First-principles data

DFT-HSE06 predicts that lead sulfite in Pnma, no. 62 has a calculated min. direct gap of 4.97 eV. DFT-HSE06 gives Ag2 Te4 Tl2 Zr1 in C222, no. 21 a calculated min. direct gap of 1.83 eV. DFT-HSE06 predicts that Ga1 K2 Na1 P2 in Ibam, no. 72 has a calculated min. direct gap of 2.20 eV. DFT-HSE06 gives Cs2In3 in I4/mmm a calculated min. direct gap of 0.18 eV. DFT-HSE06 predicts that NaBiTi2O6 in R3 has a calculated min. direct gap of 4.28 eV, a density of 6.01 g/cm3 and an energy relative to competing phases of 16 meV per atom. As measured, Na0.5Bi0.5TiO3 (alloy, R3c) has an optical gap of 3.03 eV (ceramic, UV-visible). As measured, Na0.5Bi0.5TiO3 (alloy, rhombohedral perovskite, R3c) has a density of 6.01 g/cm³ (ceramic, X-ray density, powder XRD Rietveld). DFT-HSE06 gives B4 Cu1 Li2 O10 Pb2 in C2/c, no. 15 a calculated min. direct gap of 4.22 eV. DFT-HSE06 gives La2 S2 Se1 in Pnma, no. 62 a calculated min. direct gap of 1.65 eV and a density of 5.32 g/cm3. DFT-HSE06 predicts that TlYSe2 in P-3m1 has a calculated min. direct gap of 2.53 eV and a density of 6.32 g/cm3. In the lab, TlYSe2 (monoclinic) shows a density of 6.34 g/cm³ (X-ray). r2SCAN+U predicts that Cs1 Fe1 O2 in Pnma, no. 62 has a calculated min. direct gap of 3.68 eV. DFT-HSE06 predicts that Li2C2O4 in P21/c has a calculated min. direct gap of 5.33 eV. DFT-HSE06 gives F6 Li1 V1 in C2/m, no. 12 a calculated min. direct gap of 4.89 eV. r2SCAN+U+rVV10 predicts that scacchite (manganese chloride) has a calculated min. direct gap of 4.03 eV.